DFT results

According to DFT (PBE), Ba2BiTaO6 (space group P4/mmm) (at 16 GPa) has a density of states within about 0.2 eV of the Fermi level of 0.114 states/eV per atom.